{"formula": "AlN", "case": "N-vacancy-assisted migration of N-site S, wurtzite, charge state +2", "xc": "CCSD(T) embedded in RPA+", "remark": "The guest and the vacancy have formal charges of one sign, so they may repel, and be kept together only by the definition; The program warned of gap_may_close; this method missed its lab check", "migration barrier (within the (0 0 1) plane) [eV]": 4.85}
{"formula": "GeO2", "sg": "P3121", "case": "Ta migration by the interstitial mechanism, α-quartz, charge +5", "xc": "DFT-r2SCAN", "remark": "r2SCAN's barrier changed by +0.38 eV from the smaller supercell to the larger, so it may not be converged in the cell's size", "migration barrier (in all three dimensions) [eV]": 1.93}
{"formula": "SiC", "case": "Pt hopping between interstitial positions, 3C, charge state 0", "xc": "CCSD(T) embedded in RPA+", "remark": "this method missed its lab check", "migration barrier (in all three dimensions) [eV]": 2.37}
{"formula": "C", "sg": "Fd-3m, cubic", "case": "As hopping between interstitial positions, diamond-cubic, charge state -1", "xc": "DFT-r2SCAN", "remark": "The program warned of excitonic_instability at the lowest form or on the highest hop, so an electronic state may not be the lowest; At the highest saddle the closed shell isn't the lowest electronic state; If the spin changes on the way, to 2 unpaired electrons, the barrier in r2SCAN could be as low as 7.31 eV; If the spin changes on the way, to 2 unpaired electrons, the barrier in HSE06 could be as low as 7.57 eV", "migration barrier (in all three dimensions) [eV]": 8.02}
{"formula": "Ga2O3", "sg": "C2/m, monoclinic", "case": "Ga-vacancy-assisted migration of Ga-site Ti, β-phase, charge state -2", "xc": "DFT-r2SCAN", "migration barrier (along [0 1 0]) [eV]": 2.47, "top of the highest hop in which the guest moves [eV]": 2.47, "upper bound on the migration barrier (within the (0 0 1) plane) [eV]": 3.11, "upper bound on the migration barrier (in all three dimensions) [eV]": 3.68}
{"formula": "AlAs", "case": "Sb hopping between interstitial positions, zinc-blende, charge state -1", "xc": "RPA+ on HSE06's orbitals", "remark": "In r2SCAN a form with the displaced host atom further from the guest, or the host further rearranged, lies up to 0.6 eV below the lowest compact form", "migration barrier (in all three dimensions) [eV]": 0.73}
{"formula": "chalcopyrite AgAlSe2", "sg": "I-42d, tetragonal", "case": "v(Ag) migration, ion charge: 1, path: the easiest", "xc": "HSE06 on a learned potential's paths", "migration barrier [eV]": 0.38}
{"formula": "Y2O3", "case": "Cu hopping between interstitial positions, bixbyite, charge state +1", "xc": "RPA+ on r2SCAN's orbitals", "remark": "The test that the top is a first-order saddle didn't settle; this method missed its lab check", "migration barrier (in all three dimensions) [eV]": 0.70}
{"formula": "ZnTe", "sg": "F-43m, cubic", "case": "Ge hopping between interstitial positions, zinc-blende, charge state +2", "xc": "DFT-HSE06", "migration barrier (in all three dimensions) [eV]": 1.38}
{"formula": "ZrN", "sg": "Fm-3m", "case": "Pd migration by the vacancy mechanism, rock-salt, on Zr's site, paired with a vacancy of Zr", "xc": "DFT-r2SCAN", "migration barrier (in all three dimensions) [eV]": 2.85}
{"formula": "Al2O3", "case": "Ni hopping between interstitial positions, corundum, charge state 0", "xc": "DFT-r2SCAN", "remark": "this method missed its lab check", "migration barrier (in all three dimensions) [eV]": 1.48}
{"formula": "LaAlO3", "sg": "R-3c, rhombohedral", "case": "Ge hopping between interstitial positions, rhombohedral, charge state +4", "xc": "DFT-r2SCAN", "migration barrier (along [1 2 -1]) [eV]": 1.35, "upper bound on the migration barrier (in all three dimensions) [eV]": 1.39}
{"formula": "BN", "case": "As migration by the interstitial mechanism, zinc-blende, charge +5", "xc": "CCSD(T) embedded in RPA+", "remark": "In r2SCAN a form with the displaced host atom further from the guest, or the host further rearranged, lies up to 1.0 eV below the lowest compact form; this method missed its lab check", "migration barrier (in all three dimensions) [eV]": 7.47}
{"formula": "LiBr", "case": "v(Br) migration, rock-salt, charge state +1", "xc": "RPA+ on HSE06's orbitals", "migration barrier (one hop, over the shortest distance, 3.87 Å) [eV]": 0.73}
{"formula": "Si", "case": "Mg migration by the interstitial mechanism, diamond-cubic, charge +2", "xc": "DFT-HSE06", "migration barrier (in all three dimensions) [eV]": 1.07}
{"formula": "ZrSiO4", "sg": "I4_1/amd, tetragonal", "case": "P hopping between interstitial positions, zircon-type, charge state +5", "xc": "DFT-r2SCAN", "remark": "r2SCAN's barrier changed by -0.30 eV from the smaller supercell to the larger, so it may not be converged in the cell's size; In r2SCAN a form with the displaced host atom further from the guest, or the host further rearranged, lies up to 0.6 eV below the lowest compact form", "migration barrier (along [0 0 1]) [eV]": 1.52, "upper bound on the migration barrier (in all three dimensions) [eV]": 1.61}
{"formula": "TiO2", "case": "Ti-vacancy-assisted migration of Ti-site Y, anatase, charge state -5", "xc": "DFT-HSE06", "remark": "The guest and the vacancy have formal charges of one sign, so they may repel, and be kept together only by the definition; this method missed its lab check", "migration barrier (along [0 1 0]) [eV]": 2.30}
{"formula": "HfO2", "sg": "P2_1/c, monoclinic", "case": "Hf-vacancy-assisted migration of Hf-site Si, monoclinic, charge state -4", "xc": "DFT-HSE06", "migration barrier (along [1 -1 -1]) [eV]": 5.01, "top of the highest hop in which the guest moves [eV]": 4.18}
{"formula": "YOF", "case": "Y-vacancy-assisted migration of Y-site Sn, rhombohedral, charge state -2", "xc": "DFT-r2SCAN", "remark": "this method missed its lab check", "migration barrier (within the (0 0 1) plane) [eV]": 3.24}
{"formula": "Bi2O2Te", "sg": "I4/mmm, tetragonal", "case": "v(Bi) migration, ion charge: 3, path: the easiest", "xc": "r2SCAN on a learned potential's paths", "migration barrier [eV]": 2.39}
{"formula": "Mo", "sg": "Im-3m, cubic", "case": "Mo-vacancy-assisted migration of Mo-site Zn, bcc", "xc": "DFT-r2SCAN", "migration barrier (in all three dimensions) [eV]": 1.58, "top of the highest hop in which the guest moves [eV]": 0.50, "activation energy of diffusion [eV]": 4.43, "vacancy formation energy [eV]": 3.07, "solute-vacancy binding energy (positive if they attract) [eV]": 0.22}
{"formula": "La2O3", "case": "Fe migration by the interstitial mechanism, hexagonal, charge +1, unpaired electrons: 3", "xc": "RPA+ on HSE06's orbitals", "remark": "this method missed its lab check", "migration barrier (within the (0 0 1) plane) [eV]": 1.01}
{"formula": "In2O3", "case": "Li migration by the interstitial mechanism, bixbyite, charge +1", "xc": "CCSD(T) embedded in RPA+", "remark": "this method missed its lab check", "migration barrier (in all three dimensions) [eV]": 0.47}
{"formula": "SrTiO3", "sg": "I4/mcm, tetragonal", "case": "Pd hopping between interstitial positions, tetragonal, charge state +2", "xc": "DFT-HSE06", "migration barrier (in all three dimensions) [eV]": 3.10}
{"formula": "ZnS", "case": "Ru hopping between interstitial positions, zinc-blende, charge state +2", "xc": "DFT-HSE06", "remark": "If the spin changes on the way, to 2 unpaired electrons, the barrier in r2SCAN in the smaller cell could be as low as 1.80 eV; If the spin changes on the way, to 4 unpaired electrons, the barrier in r2SCAN could be as low as 1.71 eV; If the spin changes on the way, to 4 unpaired electrons, the barrier in HSE06 could be as low as 1.87 eV; this method missed its lab check", "migration barrier (in all three dimensions) [eV]": 2.46}
{"formula": "Sr3SmRhO6", "sg": "R-3c, rhombohedral", "case": "v(Sr) migration, ion charge: 2, path: the easiest", "xc": "r2SCAN on a learned potential's paths", "migration barrier [eV]": 1.72}
{"formula": "ZrO2", "case": "S hopping between interstitial positions, monoclinic, charge state +2", "xc": "RPA+ on r2SCAN's orbitals", "remark": "this method missed its lab check", "migration barrier (within the (1 0 0) plane) [eV]": 2.39}
{"formula": "MgO", "sg": "Fm-3m, cubic", "case": "Mg-vacancy-assisted migration of Mg-site Ti, rock-salt, charge state 0", "xc": "DFT-r2SCAN", "migration barrier (in all three dimensions) [eV]": 3.11, "top of the highest hop in which the guest moves [eV]": 3.11}
{"formula": "Cs2NaCoCl6", "sg": "Immm, orthorhombic", "case": "v(Cl) migration, ion charge: -1, path: the easiest", "xc": "r2SCAN+U+rVV10 on a learned potential's paths", "migration barrier [eV]": 0.77}
{"formula": "Bi2S3", "sg": "C2/m, monoclinic", "case": "v(S) migration, ion charge: -2, path: the easiest", "xc": "r2SCAN+rVV10 on a learned potential's paths", "migration barrier [eV]": 0.93}
{"formula": "TiSi2", "sg": "Fddd, orthorhombic", "case": "Ti-vacancy-assisted migration of Ti-site Pt, C54", "xc": "DFT-r2SCAN", "migration barrier (along [0 1 1]) [eV]": 4.44, "top of the highest hop in which the guest moves [eV]": 2.30, "upper bound on the migration barrier (in all three dimensions) [eV]": 4.42}
{"formula": "SrCl2", "case": "v(Cl) migration, fluorite-type, charge state +1", "xc": "RPA+ on r2SCAN's orbitals", "migration barrier (one hop, over the shortest distance, 3.50 Å) [eV]": 0.22}